DFT results

* Ag$_{2}$CuNTe$_{4}$ in I$\bar{4}$2m: WC density of states within about 0.4 eV of the Fermi level 0.639 states/eV per atom
* BiKZn in P4/nmm: DFT-PBEsol bulk modulus 22 GPa
* S$_{5}$SeSnZn$_{5}$ in Pm: PET-OMat-S (machine-learned potential) volume 22.5 Å³/atom
* WTa3S8 in P-6m2: mBEEF density of states within about 0.4 eV of the Fermi level 0.478 states/eV per atom
* ordered Mg$_{0.5}$Cd$_{0.5}$Te in R3m: DFT-PBEsol volume 33.8 Å³/atom
* Al$_{6}$NiTi in C2, uniaxial [100] strain of -2.4%: MEAM (force field) volume 15.1 Å³/atom
* Ca$_{5}$Pt$_{4}$ in C2/m: DFT (LDA) (remark: doubtful: it includes the strain energy of another functional's geometry) energy of formation -0.81 eV/atom
* AuNi$_{4}$Ti in F$\bar{4}$3m, under 5 GPa: MACE-MPA-0 (machine-learned potential) volume 12.4 Å³/atom
* AuIn$_{2}$Sc$_{3}$ in P4/mmm: MACE-MPA-0 (machine-learned potential) energy of formation -0.56 eV/atom
* Cl$_{5}$Rb$_{2}$Tl in I4mm: DFT-PBEsol median energy of the optical transitions 8.033 eV
* ordered Ta$_{0.25}$Nb$_{0.75}$CoP in Pm: TPSS density of states within about 0.4 eV of the Fermi level 0.696 states/eV per atom
* HfTaTe$_{6}$Zr in Cm: r2SCAN+D3(BJ) density 7.648 g/cm³, mean distance to the nearest neighbour 2.837 Å, lattice constant a 15.14 Å, lattice constant b 3.866 Å, lattice constant c 9.539 Å, β of the conventional cell 109.0 °